Simulation summary

## wurtzite AlN [P63mc], Ge on Al's site next to Hf on Al's site, charge +1, spin 1/2, about C1 symmetry, nucleus: Al with 4 N at 1.87 to 1.90 Å, 3.15 Å from the atom with the most spin
r²SCAN on HSE06 geometries results
remark: this charge is never the stable one
quadrupole coupling eQVzz/h of ²⁷Al: -2.72 MHz
net spin on the atom (in its Voronoi cell): 0.010 electrons

## α-Al2O3 [R-3c], Ca on Al's site next to F on O's site, charge -1, spin 1/2, about C1 symmetry, nucleus: Al with 5 O at 1.81 to 2.04 Å, 2.72 Å from the atom with the most spin
r²SCAN on HSE06 geometries results
remark: this charge is never the stable one
quadrupole coupling eQVzz/h of ²⁷Al: -4.81 MHz
net spin on the atom (in its Voronoi cell): 0.078 electrons